Computed values

Cu3Sn (space group Pm-3m) by PBEsol → density of states within about 0.2 eV of the Fermi level 0.276 states/eV per atom, mean Fermi velocity 11.00 10⁵ m/s
Rb2AgSb (space group Cmcm) by PBEsol → volume 36.6 Å³ per atom
AlBN2 (space group P3m1), +1.5% shear strain between [1-100] and [11-20] by PET-MAD-S 1.6 (machine-learned potential) → energy relative to the unstrained cell 0.771 meV/atom, shear stress 2.028 GPa
GaCu3 (space group Pm-3m) by PBE → density 8.441 g/cm³, mean distance to the nearest neighbour 2.626 Å, lattice constant a 3.714 Å, mean distance from the Ga site to its 12 nearest neighbours 2.626 Å
SnCSi2O8 (space group C2) by PW91 (remark: doubtful: it includes the strain energy of another functional's geometry) → energy of formation -1.97 eV per atom
SbTe3 (space group R3m), at 4 GPa by PBEsol → volume 27.7 Å³ per atom
ordered SbTe0.5Se0.5 (space group P3m1), -1% biaxial strain in the (0001) plane by HSEsol (remark: doubtful: the step to a band edge, which was taken from another method's bands, may not hold here) → calculated band gap 0.25 eV
CoPt2Ni9 (space group P4/mmm) by PET-OMat-S (machine-learned potential) → lowest optical phonon at the zone centre (negative if imaginary) 83.07 cm⁻¹